DFT results

At the rev-vdW-DF2//r2SCAN+rVV10 level, the reaction Hf(hfac)2* + Hhfac(g) → Hf(hfac)3* + H* (on O) at a top Hf atom (originally bonded to 5 O) on pristine amorphous HfO₂ surface (cell area 1.19 nm²) (remark: not checked against measurements; a state may be metastable; crowded by its periodic images; one patch of a glass that a learned potential made) shows a reaction energy for uptake of the ligand of -1.37 eV.
At the ωB97M-V//ωB97X-D3(BJ) level, the gas-phase dissociative ionization e⁻ + GaMe(CF3) → GaMe⁺ + CF3 + 2 e⁻ (remark: not checked against measurements) shows a 0 K thermochemical limit for the reaction of 9.26 eV.
At the binary-encounter-Bethe (BEB) theory on Hartree-Fock orbitals with an ωB97M-V threshold level, gaseous SbHCl2 (name: dichlorohydridoantimony) (remark: not checked against measurements) shows a total electron impact ionisation cross-section at 12 eV of 0.325 Å², a total electron impact ionisation cross-section at 15 eV of 1.68 Å², a total electron impact ionisation cross-section at 20 eV of 4.50 Å², a total electron impact ionisation cross-section at 30 eV of 8.02 Å², a total electron impact ionisation cross-section at 50 eV of 10.5 Å² and a total electron impact ionisation cross-section at 70 eV of 10.8 Å².
According to scalar-relativistic MP2, the Ga–Ba pair (neutral atoms, isolated) (lowest potential curve found, separated-atom asymptote set to zero) (remark: not checked against measurements) has a pair potential V(r) at r = 0.4 Å of 4808.1 eV, a pair potential V(r) at r = 0.45 Å of 3375.0 eV, a pair potential V(r) at r = 0.5 Å of 2438.1 eV, a pair potential V(r) at r = 0.6 Å of 1371.2 eV, a pair potential V(r) at r = 0.7 Å of 816.4 eV and a pair potential V(r) at r = 0.8 Å of 492.5 eV.
At the transition-state theory on optB88-vdW//r2SCAN+rVV10 level, MoF6 adsorbed on a full inhibitor layer of bis(dimethylamino)dimethylsilane (bound by SiMe2(NMe2)2 → SiC4H12N* + C2H6N*; 1.3 per nm²) on bare tungsten(110) (supercell area of 1.48 nm²) (remark: not checked against measurements; with estimated vibrations) shows an Arrhenius desorption activation energy of the intact molecule at 400 °C of 2.43 eV, a log10 of the first-order rate constant for molecular desorption in s⁻¹ at 250 °C of -6.9, a log10 of the first-order rate constant for molecular desorption in s⁻¹ at 400 °C of -1.6 and a log10 of the first-order rate constant for molecular desorption in s⁻¹ at 550 °C of 1.7.
According to r2SCAN+rVV10, an O atom (in O3; bonded to O, and to C of the surface) of reacted O3 (turned into CH3O3 (with CH3 from the slab, on Si)) on α-cristobalite SiO₂(101) surface with 4.9 Si-CH₃ groups per nm² (at a coverage of 0.61/nm²) (remark: other products may be lower) has a bond distance R(O–O) of 1.42 angstrom, an O–C bond length to the surface of 1.42 angstrom and a height above the topmost non-hydrogen atom of the adsorbate-free surface of 0.1 angstrom.
At the ωB97X-D3(BJ) level, gaseous PO2Cl (name: chlorodioxophosphorus) shows a center–ligand internuclear distance R(P–O) of 1.449 angstrom, a P–Cl distance of 1.973 angstrom, a Cl–P–O angle of 113 degrees and an O-P-O bond angle of 134 degrees.
According to optB88-vdW on rev-vdW-DF2 geometries, an ordered monolayer of the thiol C7H8S (R-SH → RS* + ½ H2, R = benzyl) on (111) face of bare gold (remark: this kind of calculation missed its lab check; without the metal adatoms that real thiolates bind; without the herringbone reconstruction) has a packing density with the lowest energy per molecule among 3.43, 3.92 and 4.58 of 4.58 molecules/nm².